First-principles data

- KAg2IrCl6 (space group R-3): HSE06 calculated least direct gap 3.68 eV, calculated band gap with spin-orbit coupling 3.62 eV, calculated least direct gap with spin-orbit coupling 3.62 eV
- Ca2GaSbSe5 (space group Cmc2_1): HSE06 calculated least direct gap 1.85 eV, calculated band gap with spin-orbit coupling 1.39 eV, calculated least direct gap with spin-orbit coupling 1.81 eV
- Cs2MnP2O7 (space group Pnma): HSE06 calculated least direct gap 5.02 eV
- K2BiPuS4 (space group P2/m): HSE06 calculated least direct gap 2.52 eV
- KLaPaS4 (space group Imma): HSE06 calculated least direct gap 1.80 eV
- U2O3Br4 (space group C2/m): HSE06 calculated least direct gap 2.79 eV
- Rb2CoPt2S4 (space group C2/m): r2SCAN+rVV10 calculated least direct gap 1.08 eV, calculated band gap with spin-orbit coupling 0.87 eV
- SiSeS (space group Ima2): HSE06 calculated least direct gap 3.37 eV, calculated band gap with spin-orbit coupling 3.20 eV
- MnSe5 (space group P2/m): HSE06 calculated least direct gap 0.62 eV
- Rb2LaNpTe4 (space group P2/m): r2SCAN+rVV10 calculated least direct gap 1.38 eV, calculated band gap with spin-orbit coupling 1.11 eV
- NaSr2LaSe4 (space group P2/m): HSE06 calculated least direct gap 2.24 eV, calculated band gap with spin-orbit coupling 2.11 eV, calculated least direct gap with spin-orbit coupling 2.11 eV
- Rb2HoYS4 (space group P2/m): HSE06 (remark: 4f levels left out) calculated least direct gap 3.23 eV
- Na2LiTaSe4 (space group P-42m): HSE06 calculated least direct gap 3.69 eV, calculated band gap with spin-orbit coupling 3.47 eV, calculated least direct gap with spin-orbit coupling 3.66 eV
- C13H16N2O5 (space group P-1): HSE06 calculated least direct gap 3.45 eV, calculated band gap with spin-orbit coupling 3.45 eV
- monoclinic wolframite-type CuWO4: HSE06 calculated least direct gap 3.42 eV, calculated band gap with spin-orbit coupling 3.36 eV; vs lab value: CuWO4 (P-1): band gap 2.3 eV
- CaMgBe2H8 (space group P-3): HSE06 calculated least direct gap 5.52 eV, calculated band gap with spin-orbit coupling 5.19 eV